DFT results

Ca2PdPtIn (C2) / r²SCAN+SOC (remark: doubtful: it includes the strain energy of another functional's geometry) / formation energy per atom: -0.86 eV per atom
barium strontium germanide BaSrGe<sub>3</sub> (Cmcm, orthorhombic) / optB88-vdW (remark: doubtful: it includes the strain energy of another functional's geometry) / formation energy per atom: -0.67 eV per atom
Mg-Hf-Ag compound Mg<sub>5</sub>HfAg<sub>4</sub> (P4/mmm, tetragonal), (1 1 0) facet, 6.7 Å slab / HSE06 / electronic DOS in a window of about ±0.2 eV centered on the Fermi energy: 0.430 states/eV per atom
YNbSi (I4/mmm), (100) surface, 7.9 Å film / HSE06 / electronic DOS in a window of about ±0.2 eV centered on the Fermi energy: 0.922 states/eV per atom
ordered In<sub>0.75</sub>Al<sub>0.25</sub>N (Pc, monoclinic), neutral missing N atom (v<sub>N</sub>) (site 3 of 4), 32-atom simulation cell, with respect to the elemental phases / HSE06 (remark: doubtful: it includes the strain energy of another functional's geometry) / energy of formation: 2.63 eV
beta-potassium tetrahydridoborate (1 0 0), 4.6 Å slab / HISS / E<sub>vac</sub> − E<sub>CBM</sub>: 0.94 eV
Mg3ZnW4O16 (C2) / r²SCAN / atomic volume: 11.0 Å³/atom
barium palladium antimonide BaPd<sub>6</sub>Sb<sub>4</sub> (P-6m2, hexagonal), substitutional Ge impurity at the Sb site (Ge<sub>Sb</sub>) (9-fold site), on 1 of 12 sublattice sites / HSE06 / ΔE<sub>sub</sub>: 0.25 eV
potassium strontium tin bromide K<sub>2</sub>SrSnBr<sub>6</sub> (R3, rhombohedral), neutral missing Br atom (v<sub>Br</sub>) (site 1 of 2), cell size N<sub>atoms</sub> = 30 / r²SCAN+D3(BJ) / calculated maximum bandgap in the neighbourhood of the Fermi energy: 2.124 eV / calculated energy separation between the highest filled and lowest empty states: 1.252 eV
WCrB (Immm), (100) surface, 4.6 Å film / r²SCAN / surface energy per unit area: 4.21 J m⁻²
ZnIn<sub>2</sub>Se<sub>2</sub>S<sub>2</sub> (Cmm2, orthorhombic) / HSE06 / hole conductivity effective mass (directional harmonic mean): 0.411 m₀ / ΔE<sub>mix</sub> vs. P-42m ZnIn<sub>2</sub>Se<sub>4</sub> and P-42m ZnIn<sub>2</sub>S<sub>4</sub>: 3.682 meV atom⁻¹
strontium magnesium phosphide Sr<sub>3</sub>MgP (Pm-3m, cubic), neutral Mg antisite on the Sr site (Mg<sub>Sr</sub>), 40-atom simulation cell, with respect to the elemental phases / LDA (remark: doubtful: it includes the strain energy of another functional's geometry) / energy of formation: 1.32 eV
Ir-Rh-Ni compound IrRhNi<sub>2</sub> (P4mm, tetragonal), substitutional Mn impurity at the Ni site (Mn<sub>Ni</sub>) (next to 4 Ir and 8 Ni), on 1 of 16 sublattice sites / r²SCAN / electronic DOS in a window of about ±0.4 eV centered on the Fermi energy: 1.245 states/eV per atom / spin polarization around the Fermi energy: -20.95 % / total spin magnetic moment of the cell: 15.59 μ_B / largest atomic spin magnetic moment: 3.563 μ_B
Ti-Ta-W compound TiTaW<sub>2</sub> (P4mm, tetragonal), neutral missing Ti atom (v<sub>Ti</sub>), cell size N<sub>atoms</sub> = 32 / r²SCAN / electronic DOS in a window of about ±0.4 eV centered on the Fermi energy: 0.982 states/eV per atom
Y-Ru-Cu compound Y<sub>5</sub>RuCu<sub>4</sub> (P4/mmm, tetragonal), (1 1 0) facet, 9.6 Å slab / HSE06 (remark: doubtful: it includes the strain energy of another functional's geometry) / surface energy per unit area: 1.22 J m⁻²
zirconium tin oxide ZrSnO<sub>4</sub> (C2/c, monoclinic) / SevenNet-0+D3(BJ) (machine-learned potential) / formation energy per atom: -2.57 eV per atom